monoclinic HfO2 [P21/c], Lu on Hf's site next to Ta on Hf's site, charge +1, spin 1/2, about C1 symmetry, nucleus: Ta with 7 O at 1.91 to 2.21 Å, part of the defect, 3.71 Å from the atom with the most spin by DD-PBE0 on HSE06 geometries (remark: transition-metal guests' couplings missed their lab check; the isotropic part lacks core polarization) → ¹⁸¹Ta anisotropic hyperfine parameter b (A∥ = a + 2b) 0.16 MHz